crystal, system, functional, remark, result
Cl2 on bare C54-phase TiSi2(001), "coverage 0.64 per nm², reacted: split into 2 × Cl (on Ti), 1 Cl-Cl bond opened", r²SCAN+rVV10, "the thin slab distorts; the surface is metastable, as it has a lower form", shortest bond from adsorbate Cl to surface Ti 2.26 Å
PCl3 adsorbed on bare TiN(100), "coverage 0.86 per nm², reacted: split into PCl2 (on Ti) and Cl (on Ti), 1 P-Cl bond opened", r²SCAN+rVV10, -, shortest bond from adsorbate Cl to surface Ti 2.35 Å; shortest bond from adsorbate P to surface Ti 2.63 Å